{"formula": "SnS2", "sg": "I-42d", "xc": "PBE+D3(BJ)", "volume per atom [A^3/atom]": 26.5}